Computed values

Within r²SCAN+rVV10, a neutral carbon vacancy in rhombohedral graphite (C) (space group R-3m) ((0001)-oriented, in-plane biaxial strain of -0.75%, supercell size 32 atoms) (remark: doubtful: the moment doesn't fit the electron count, so bands are partly filled on this k-mesh) is found to have a M$_{tot}$ per cell of 0.907 μB and a maximum atom-resolved spin moment of 0.167 μB.
Within DFT-PBEsol, antimony on the zirconium site in ordered ZrGe$_{0.5}$Si$_{0.5}$O$_4$ (space group P-4m2) (1 of 4 replaced) is found to have a M$_{tot}$ per cell of 1 μB and a maximum atom-resolved spin moment of 0.214 μB.
Within DFT-PBE, a neutral F vacancy in rutile MgF2 (space group P42/mnm) (24-atom cell) is found to have a M$_{tot}$ per cell of 1 μB and a maximum atom-resolved spin moment of 0.038 μB.
Within DFT-PBE, antimony on the selenium site in ordered CuAl$_{0.5}$Ga$_{0.5}$Se$_2$ (space group I-4) (1 of 16 replaced) (remark: doubtful) is found to have a M$_{tot}$ per cell of 0.095 μB and a maximum atom-resolved spin moment of 0.013 μB.